First-principles data

revTPSS predicts that CaAlNbIr₂ in I4̄m2, tetragonal has a D(E) averaged from about 0.2 eV below to about 0.2 eV above E_F of 0.763 states/eV per atom.

rev-vdW-DF2 predicts that PdPtSn₂S₈ in P1̄, triclinic (+3.6% biaxial strain parallel to (100)) has a computed energy band gap of 0.2 eV.

r2SCAN gives SrGa2B2N in I4/mmm a volumetric mass density of 5.384 g cm⁻³, a mean nearest-neighbour distance of 1.939 angstrom, a lattice parameter a of 3.821 angstrom, a lattice parameter c of 11.10 angstrom and an average distance from the Ga site to its 4 nearest neighbors of 2.345 angstrom.

r2SCAN predicts that RhGaS in Pmn2₁, orthorhombic (-2% [010] uniaxial strain) has a lowest optical phonon frequency at Γ (imaginary shown as negative) of 88.05 1/cm.

mBEEF gives CsB₃S₅ in P1, triclinic a conduction-band effective mass of 1.27 m0.

PBEsol predicts that ordered Cs₀.₅K₀.₅Li₂As₀.₅P₀.₅ in Pmm2, orthorhombic has a Voigt–Reuss–Hill shear modulus of 12.22 GPa, a Young's modulus (Voigt–Reuss–Hill average) of 30.82 GPa, a Voigt-Reuss-Hill Poisson ratio ν_VRH of 0.261, a longitudinal wave speed c_L in a polycrystal of 3.765 km s⁻¹ and a v_t (polycrystal) of 2.141 km s⁻¹.

PBEsol predicts that Li2Pb2Se3 in C2/m has a conduction-band effective mass of 0.19 m0.

PBEsol gives LaOsH₆ in R3̄m, rhombohedral (constrained to the ThOsH₆ lattice) (remark: doubtful: the result may have an error that comes from the set-up or the analysis) a largest single-site spin moment (m_max) of 0.346 μB.